DFT results

With DFT-PBEsol, we obtain for NbAl (Cmmm) a bulk modulus B_0 of 155 GPa.